First-principles data

[r2SCAN+rVV10] Pb₂PoSe [R3̄m, #166]: lowest optical phonon frequency = 20 cm⁻¹, highest zone-centre vibrational frequency including the LO shift = 139 cm⁻¹
[r2SCAN+rVV10] S₈Sn₇ [Fm3̄m, #225]: volume = 25.0 Å³ per atom
[r2SCAN+D4] CCl₂Lu₂ [R3̄m, #166]: smallest energy separation to the next band among states near the valence band maximum = 0.00 eV, lowest hole effective mass in any crystal direction = 1.66 mₑ, energy separation to the next band at the valence band maximum = 0.00 eV, mean conduction-band effective mass parallel to the layers = 0.34 mₑ
[r2SCAN+rVV10] PdBr4Cl2 [Immm]: principal component of the electric field gradient at the bromine nucleus = 105.88 10²¹ V/m², Br quadrupolar asymmetry parameter η_Q = 0.01, NQR transition frequency ν(⁷⁹Br) = 395.15 MHz, ⁷⁹Br NQCC = 790.3 MHz
[DD-r2SCANH with spin-orbit coupling] AsGePZn [Cc, #9]: computed E_gap = 1.53 eV
[the Bethe-Salpeter equation (on r2SCAN's bands)] ordered Ba₀.₅Ca₀.₅Cl₄ [P2/m, #10]: BSE-calculated electron–hole binding energy of the lowest-lying spin-singlet exciton = 2.297 eV, energy offset ΔE of the lowest optically bright exciton from the lowest singlet state = 1374 meV, total oscillator strength of the lowest bright exciton = 1.47 per nm³, exciton singlet–triplet splitting = 838.5 meV
[r2SCAN+rVV10 with independent particles and HSE06's gap, where absorption reaches 1 per μm] Ba2OI2 [Ibam] (remark: by direct transitions alone, 0.86 eV above the indirect gap): photon energy at α = 1 × 10⁴ cm⁻¹ = 4.88 eV
[r2SCAN] ZnIn2SiP4 [I-42m]: E_form = -0.36 eV atom⁻¹
[HSE06] BaGe3Se6 [P1]: computed minimum direct band gap = 2.20 eV
[HSE06] BiClF₄Tl₂ [P4/mmm, #123]: computed E_gap = 3.33 eV
[DD-RSH-CAM with spin-orbit coupling] Mg₂P₂Se₆ [R3̄, #148]: offset of the lowest direct gap above the band gap calculated with DD-RSH-CAM = 0.00 eV
[r2SCAN+rVV10] Ba₂H₆Ru [Fm3̄m, #225]: volume = 14.1 Å³ per atom
[r2SCAN+rVV10] NaYSe2 [R-3m] (remark: without LO-TO splitting): maximum zone-center phonon frequency (no LO-TO splitting) = 224 cm⁻¹
[r2SCAN] BBrSe [Pnma, #62]: computed E_gap = 2.45 eV
[PBEsol] CY₂ [R3̄m, #166]: net spin moment = 0.13 μ_B/atom
[r2SCAN+rVV10 with independent particles and HSE06's gap, at long wavelengths] chalcopyrite AgAlTe₂: long-wavelength birefringence in the independent-particle approximation = 0.032, static refractive index in the independent-particle approximation = 2.72
[r2SCAN] YZrS2 [R-3m]: density = 5.24 g/cm3, signed distance to the hull of all other phases (positive above) = 152 meV per atom, D(E_F) = 0.46 per eV per atom
[optB86b-vdW] HgSbF3 [R3m]: computed E_gap = 2.76 eV
[HSE06 with spin-orbit coupling] RaPbO3 [Pm-3m]: HSE06+SOC band gap = 0.00 eV, E_inv (HSE06, negative for inverted bands) = -0.58 eV
[HSE06] HfO₆Rb₂Sb₂ [R3̄m, #166]: net spin moment = 0.00 μ_B/atom
[r2SCAN] AsO₄Sb [P2₁/m, #11]: electronic part of the relative permittivity at the r²SCAN level = 3.76
[r2SCAN+D4] AsHO₂ [Pna2₁, #33]: E_form = -1.19 eV atom⁻¹
[r2SCAN] LiPt2Ga [Fm-3m]: net spin moment = 0.00 μ_B/atom
[r2SCAN] ReTcZn [P3̄m1, #164], non-spin-polarized: E_form = -0.03 eV atom⁻¹
[HSE06] BaBr₅FO₂U [P1, #1]: computed E_gap = 2.93 eV
[derived from a calculation of effective masses (r2SCAN on HSE06+D3's structure, without spin-orbit coupling)] ISeY [Pmmn, #59]: mean intralayer effective mass of holes with the r²SCAN functional = 0.79 mₑ
[r2SCAN] CMg₂NbSc [P3m1, #156]: density = 3.59 g/cm3, signed distance to the hull of all other phases (positive above) = 15 meV per atom, E_coh = 4.65 eV atom⁻¹, D(E_F) = 0.36 per eV per atom
[r2SCAN] CaGeH [P4/nmm, #129]: E_form = -0.52 eV atom⁻¹
[r2SCAN, of the electrons alone, at long wavelengths] LiO₉ReV₂ [P4/n, #85]: refractive index = 1.983, birefringence magnitude = 0.337
[r2SCAN] scheelite F₄LiLu: total (electronic + ionic) dielectric constant = 7.6
[r2SCAN] N₂OSrU [P4/mmm, #123]: E_form = -2.08 eV atom⁻¹
[r2SCAN+rVV10] Ca3SbI3 [Pm-3m]: computed E_gap = 1.62 eV